crystal; case; functional; remark; ground-state Bader charge of Mo [e]; Bader charge of Mo with the core hole (hole charge included) [e]
Mo(110) with one threefold-site O atom per two top-layer Mo atoms (2×1 periodicity); "surface Mo atom (bonded to 2 O, H and 10 Mo; 1.1 Å below the adsorbate-free surface's top heavy atom; one of 2 alike) beside the adsorbed product of the step H2 → H* + H* (H2 dissociates at a bond to H), 0.89 nm⁻² coverage"; r2SCAN on r2SCAN+rVV10 geometries; the product may have lower forms; 0.73; 0.27